rev-vdW-DF2 predicts that the band of the Si-H stretch of SiH bonded to Ge and two Si (one mode per cell) at the reacting site before the step Si2H6(g) → Si2H5* + H* (at two bonded surface atoms (bare Ge and bare Ge)) on otherwise H-covered Si(110) (1.3 nm² cell) (remark: not checked against measurements) has an out-of-plane IR intensity per cell of 10 km/mol. r2SCAN+rVV10 predicts that the band of the N-H stretch of weakly hydrogen-bonded NH bonded to two Si (mixed with the antisymmetric N-H stretch of NH2 bonded to Hf and Si; one mode per cell) at the reacting site after the step N-H* + Hf(NMe2)4 → N-Hf(NMe2)3* + HNMe2 on (0001) surface of β-Si3N4 bearing 6.0 NH2 and 6.0 NH per square nanometer (1.5 nm² supercell) (remark: not checked against measurements; the product may have lower forms) has an out-of-plane IR intensity per cell of 2.7 km/mol.